Calculated properties

compound, symmetry, theory, result
KAcRh4As4, P4/mmm, r2SCAN+rVV10, net magnetic moment μ 0.0 μB per atom
Sr2PdPt(111) surface, Fm-3m, PBE, surface energy γ 0.7 J/m^2